Calculations on an In atom (bonded to 6 O; 3.10 Å from the defect) at interstitial H (charge -1; as a hydroxyl; nearest metals In at 2.5 Å, Ga at 2.6 Å, In at 2.8 Å, In at 2.8 Å and Zn at 2.9 Å) in low-density a-InGaZnO$_4$ (ρ = 5.53 g/cm³) with r2SCAN (remark: such values missed their lab check, which had only other elements; a learned potential made the glass; it may ionize in a larger cell; metals trap two of the electrons, and in HSE06 such forms are almost never as stable as charge +1) yield a ¹¹⁵In quadrupolar coupling constant C_Q of -99 MHz and an asymmetry parameter of the nuclear quadrupole interaction of 0.67.

Calculations on an In atom (bonded to 6 O at 2.11 to 2.49 Å) in a-InGaZnO (In:Ga:Zn = 3:1:2) (defect-free, quenched sample 4) with r²SCAN with semicore states (remark: such values missed their lab check, which had only other elements; a learned potential made the glass) yield a ¹¹⁵In quadrupolar coupling constant C_Q of -196 MHz.

Calculations on an In atom (bonded to 5 O at 2.00 to 2.56 Å) in amorphous In-Ga-Zn oxide (In:Ga:Zn = 2:1:1) (defect-free, quenched sample 1) with r2SCAN (remark: such values missed their lab check, which had only other elements; a learned potential made the glass) yield a ¹¹⁵In quadrupolar coupling constant C_Q of -156 MHz and an asymmetry parameter of the nuclear quadrupole interaction of 0.86.

Calculations on an In atom (bonded to 5 O at 2.06 to 2.31 Å) in amorphous In-Ga-Zn oxide (In:Ga:Zn = 2:2:1) (defect-free, quenched sample 1) with HSE06 on r²SCAN geometries (remark: such values missed their lab check, which had only other elements; a learned potential made the glass; the sign means little, as η is near 1) yield a ¹¹⁵In quadrupolar coupling constant C_Q of -96 MHz.

Calculations on an In atom (bonded to 6 O; 3.66 Å from the defect) at an O vacancy holding one H (charge +1; as H on metal; the missing O was bonded to 1 In and 2 Ga; nearest metals Ga at 1.7 Å, In at 2.0 Å, Ga at 2.8 Å, Ga at 2.9 Å and Ga at 3.3 Å) in amorphous In-Ga-Zn oxide (In:Ga:Zn = 2:3:1) with LAK on r²SCAN geometries (remark: such values missed their lab check, which had only other elements; a learned potential made the glass) yield a ¹¹⁵In quadrupolar coupling constant C_Q of 348 MHz.

Calculations on an In atom (bonded to 5 O at 2.06 to 2.19 Å) in a-InGaZnO (In:Ga:Zn = 1:3:6) (defect-free, quenched sample 4) with r²SCAN with semicore states (remark: such values missed their lab check, which had only other elements; a learned potential made the glass) yield a ¹¹⁵In quadrupolar coupling constant C_Q of 222 MHz.

With r2SCAN, we obtain for an In atom (with a share of the trapped electrons; neighbours O at 2.14, 2.16, 2.21 and 2.36 Å; nearest metal In at 2.69 Å; 2.25 Å from the defect) at an O vacancy holding one H (charge -1; as H on metal; the missing O was bonded to 3 In; nearest metals In at 2.1 Å, In at 2.2 Å, In at 2.3 Å, In at 2.6 Å and In at 3.6 Å) in a-InGaZnO (In:Ga:Zn = 10:1:1) (remark: such values missed their lab check, which had only other elements; a learned potential made the glass; it may ionize in a larger cell; metals trap two of the electrons, and in HSE06 such forms are almost never as stable as charge +1; the sign means little, as η is near 1) a ¹¹⁵In quadrupolar coupling constant C_Q of -250 MHz and an asymmetry parameter of the nuclear quadrupole interaction of 0.94.

Calculations on an In atom (bonded to 6 O at 2.11 to 2.21 Å) in amorphous InGaO_x (In/Ga = 3/1) (defect-free, quenched sample 2) with LAK on r²SCAN geometries (remark: such values missed their lab check, which had only other elements; a learned potential made the glass) yield a ¹¹⁵In quadrupolar coupling constant C_Q of 74 MHz.

Calculations on an In atom (bonded to 6 O at 2.09 to 2.43 Å) in a-InGaZnO (In:Ga:Zn = 1:3:2) (defect-free, quenched sample 2) with r2SCAN (remark: such values missed their lab check, which had only other elements; a learned potential made the glass) yield a ¹¹⁵In quadrupolar coupling constant C_Q of -191 MHz and an asymmetry parameter of the nuclear quadrupole interaction of 0.31.

With HSE06 on r²SCAN geometries, we obtain for an In atom (bonded to 5 O; to 6 O without the defect; 2.26 Å from the defect) at an O vacancy (charge 0; the missing O was bonded to 3 In; nearest metals In at 1.5 Å, In at 2.0 Å, In at 2.3 Å, In at 3.4 Å and In at 3.6 Å) in amorphous In2O3 (remark: such values missed their lab check, which had only other elements; a learned potential made the glass; it may ionize in a larger cell) a ¹¹⁵In quadrupolar coupling constant C_Q of -184 MHz.

With LAK on r²SCAN geometries, we obtain for an In atom (bonded to 4 O; to 5 O without the defect; 1.59 Å from the defect) at an O vacancy holding one H (charge -1; as H on metal; the missing O was bonded to 1 In, 1 Ga and 2 Zn; nearest metals Zn at 1.6 Å, In at 1.6 Å, Zn at 2.1 Å, Zn at 2.4 Å and Ga at 2.9 Å) in a-InGaZnO (In:Ga:Zn = 1:1:4) (remark: such values missed their lab check, which had only other elements; a learned potential made the glass; it may ionize in a larger cell; metals trap two of the electrons, and in HSE06 such forms are almost never as stable as charge +1; the sign means little, as η is near 1) a ¹¹⁵In quadrupolar coupling constant C_Q of 207 MHz.

Calculations on an In atom (bonded to 5 O and 1 H; to 6 O without the defect; 2.05 Å from the defect) at an O vacancy holding one H (charge +1; as H on metal; the missing O was bonded to 3 In and 1 Zn; nearest metals In at 2.0 Å, In at 2.4 Å, In at 2.5 Å, Zn at 2.9 Å and In at 3.4 Å) in amorphous In-Ga-Zn oxide (In:Ga:Zn = 5:1:3) with r2SCAN (remark: such values missed their lab check, which had only other elements; a learned potential made the glass; the structure isn't a minimum in HSE06) yield a ¹¹⁵In quadrupolar coupling constant C_Q of 157 MHz and an asymmetry parameter of the nuclear quadrupole interaction of 0.86.